Simulation summary

InGaZnO4 (amorphous), O atom (bonded to 3 In and 1 Zn; 3.47 Å from the defect) at an O vacancy (charge 0; the missing O was bonded to 2 In and 2 Zn; nearest metals In at 1.7 Å, Zn at 1.8 Å, In at 2.4 Å, Ga at 3.0 Å and Zn at 3.5 Å) by DFT-r2SCAN (remark: such values missed their lab check; a learned potential made the glass; includes a lasting rearrangement of the glass) → oxygen-17 quadrupolar coupling C_Q 1.58 MHz, EFG asymmetry parameter η 0.36